DFT results

The reaction PH2* + H* → PH* + H2(g) (elimination from an adsorbed fragment; the group's H leaves with the other site's H, and its P atom bonds to that site) at two neighbouring atoms of a step's edge (Si-PH2 and Si-H) on otherwise H-terminated Si(001)-(2×1) with nonrebonded SB steps (4.73 nm² supercell) was studied in HSE06-D3(BJ)//r2SCAN+rVV10 (remark: not checked against measurements), where its reaction energy (to the separated products) equals 1.24 eV, its reaction energy (to the adsorbed products, before desorption) equals 1.16 eV and its desorption energy of the gaseous product equals 0.08 eV.
Vac_Ga in beta-gallium oxide (at the Ga site with 4 O neighbors (average distance 1.84 Å), spin moment 3 μB in the +2 charge state and 2 μB in the +1 charge state) was studied in r2SCAN (remark: the same atoms are lower as another defect; the spin is unsure; one charge would lose its carrier to a band; one vibration describes it poorly; the host also self-traps holes; from an extrapolated curve; such barriers missed their lab check, and real ones can be far lower), where its classical capture barrier from the configuration-coordinate curves (hole capture at charge +1) equals 0.41 eV and its Marcus capture barrier (hole capture at charge +1) equals 0.32 eV.
Within r2SCAN+rVV10, the reaction N-H* + InMe3 → N-InMe2* + CH4 (first ligand exchange) on β-Si₃N₄(0001) substrate with reactive-site densities of 6.0 NH₂/nm² and 6.0 NH/nm² (1.50 nm² supercell) is found to have a Bader charge of the reacting N atom at the transition state of -1.71 e, a Bader charge of the reacting H atom at the transition state of 0.38 e, a Bader charge of the reacting In atom at the transition state of 1.36 e and a Bader charge of the reacting C atom at the transition state of -0.42 e.
a surface Al vacancy on P6/mmm Zr₄Al₃(101̄1) with Al/Zr termination (surface reconstructed within the as-cleaved cell, lowest-energy structure found) was studied in RPBE (remark: not checked against measurements; may include the magnetism of the slab's underside; uses lower magnetic states in which it wasn't relaxed), where its effective formation energy (against the bulk, stoichiometric crystal at 300 °C) equals 0.95 eV.
Within rev-vdW-DF2, the AbA BcB CbC BcB polytype of 4-layer WSe₂ (sites labeled bottom to top, uppercase for anions and lowercase for cations) (remark: not checked against measurements) is found to have a valence band maximum relative to the vacuum above of -5.111 eV and a conduction band minimum relative to the vacuum above of -4.036 eV.
interfacial B at coincident Rh(111)/TiN(001) (1 solute per 1.00 nm², 16:11 surface unit cell match, twist angle 4.3°, TiN strain 2.4% and -0.8%) was studied in r2SCAN (remark: this method missed its lab check; an idealized interface, with no sites tried inside the TiN; the host has moments that may be an artifact), where its Rice-Wang change in the work of separation per solute atom (negative if embrittling) (solute on the TiN fracture surface) equals 2.92 eV and its change in the work of separation per area (solute on the TiN fracture surface) equals 0.47 J/m².
The (Zr_Si–Naᵢ) defect complex in α-quartz silica (charge +1, atom: Na with 6 O at 2.19 to 2.56 Å and 2 Si at 2.82 to 2.84 Å, part of the defect) was studied in HSE06 ΔSCF on r2SCAN geometries (remark: such values missed their lab check, which had only other elements), where its core-level Na 1s binding-energy shift (relative to interstitial Na at charge +1) equals -0.18 eV.
Within r2SCAN+rVV10//rev-vdW-DF2, adsorbed Ni(PF₃) on Al/Ni-terminated NiAl(110) (remark: the same calculation in rev-vdW-DF2 missed its lab check) is found to have a formation energy (against Ni(s), HF(g), PH3(g) and H2(g)) of -1.91 eV.